Calculated properties

[r2SCAN0] MgSnTa₂O₈ in #38, under biaxial strain of +1% in the (010) plane, other dimensions fixed: computed minimum direct energy gap = 4.946 eV